First-principles data

formula, space group, theory, remark, V/N [Å³/atom]
Na1 Nb1 S3, R-3, SOGGA11, -, 24.8
Cu1 Ni1 Sc1, Cmcm, r2SCAN, -, 14.5
Cd1 Hg1 Se4 Zn2, Cm, PBEsol, -, 25.3
F1 Li1 O4 S1 Zn1, C2/c, PBEsol+D3, doubtful: it relaxed to a cell whose proportions differ from the given one's by over 8%, 10.6